Calculated properties

At the r2SCAN+rVV10 level, hexagonal Ba3Sr3Sb2P4 [P-62m, hexagonal] shows a bulk over shear modulus of 1.90, a longitudinal sound speed of 4.02 km/s, a transverse sound speed of 2.24 km/s, a mean sound speed of 2.49 km/s, a Debye temperature of 230 K and a minimum lattice thermal conductivity of 0.45 W/(m K).
At the r2SCAN+rVV10 level, tetragonal LiTcO2F4 [P-421m, tetragonal] shows an energy above hull of 0.0 meV/atom, a cohesive energy of 4.46 eV/atom and a density of 3.80 g/cm³.